| compound | space group | system | method | remark | defect formation energy [eV] |
|---|---|---|---|---|---|
| hexagonal Hf4AlC2Te | P-6m2, no. 187 | neutral vacant Hf site (Va_Hf) (site 1 of 2), 32-atom supercell, referenced to the pure elements | revTPSS | doubtful: it includes the strain energy of another functional's geometry | 4.1 |
| hexagonal MoCr2 | P63/mmc, no. 194 | neutral interstitial C (C_i), supercell of 36 atoms, under chromium-rich conditions | r²SCAN | - | 0.2 |
| Y6In2NO | Fm-3m | neutral Y vacancy, 40-atom cell, from the pure elements | HSE | doubtful: it includes the strain energy of another functional's geometry | 1.3 |
| hexagonal Zr2Ru12Si7 | P-6, no. 174 | neutral Zr self-interstitial (Zr_i), 42-atom supercell, referenced to the pure elements | r²SCAN | - | 2.9 |
| monoclinic InGa2AsSb2 | Pm, no. 6 | neutral vacant As site (Va_As) (next to 4 Ga), 24-atom supercell, referenced to the pure elements | r²SCAN+D3(BJ)-ATM | - | 3.0 |
| orthorhombic ordered Sn0.125Ge0.125Si0.75 | Pmm2, no. 25 | neutral vacant Ge site (Va_Ge), 32-atom supercell, referenced to the pure elements | DFT-LDA | doubtful: it includes the strain energy of another functional's geometry | 3.5 |
| rhombohedral Nb3Mo3AgAl | R3, no. 146 | neutral antisite Nb on the Mo sublattice (Nb_Mo), 32-atom supercell, referenced to the pure elements | r²SCAN+SOC | doubtful: it includes the strain energy of another functional's geometry | 0.0 |
| hexagonal BaPd2Ge | P63/mmc, no. 194 | neutral vacant Ge site (Va_Ge), 32-atom supercell, referenced to the pure elements | PET-OMat-S (machine-learned potential) | - | 2.2 |
| Ti4Mo3Al9 | P4/mmm | neutral Mo vacancy (site 2 of 2), 32-atom cell, from the pure elements | rSCAN | doubtful: it includes the strain energy of another functional's geometry | 1.4 |
| orthorhombic Co2PtNi2Al3 | Cmmm, no. 65 | neutral vacant Co site (Va_Co), 32-atom supercell, referenced to the pure elements | r²SCAN | - | -1.0 |
| Ba2Au4Zn3Ga | P-4m2 | neutral H interstitial, 30-atom cell, from the pure elements | GGA-PBEsol | - | 0.1 |
| TiNi3Si4 | Pmc21 | neutral Ni vacancy (12-fold site), 32-atom cell, from the pure elements | vdW-DF-cx | doubtful: it includes the strain energy of another functional's geometry | 1.8 |